Computed values

We ran r²SCAN on oxygen interstitial (O_i) in low-density amorphous InGaZnO$_4$, density 4.75 g/cc (at a site where it rests at charge 0 as a peroxide ion, with O bonded to Ga at 1.90 Å, In at 2.28 Å, and O bonded to Zn at 2.15 Å, In at 2.25 Å, In at 2.26 Å) (remark: a learned potential made the glass; not checked against measurements, and a related check on crystals missed; a single hole may be bound too weakly; one site in one model; includes a lasting rearrangement of the glass) and found that its (-/2-) level's depth below the conduction band minimum is 1.12 eV and its (-/2-) level relative to the valence band maximum is 0.37 eV.